DFT results

Task: estimate the PBEsol result for VNbCN (space group P4/mmm) (+1.2% biaxial strain in the (001) plane).
Answer: volume 10.0 Å³ per atom

Q: What does RPBE give for orthorhombic MoSnSe4 (space group Imma, no. 74) (remark: doubtful: it includes the strain energy of another functional's geometry)?
A: The formation energy is -0.27 eV per atom.

Q: What does PBE give for tetragonal ordered HgSe0.5Te0.5 (space group P-4m2, no. 115)?
A: The lowest optical phonon at the zone centre (negative if imaginary) is 14.95 cm⁻¹.

Q: What does LDA give for rhombohedral Fe2Co4InAl (space group R-3m, no. 166)?
A: The net magnetic moment is 1.27 μB per atom.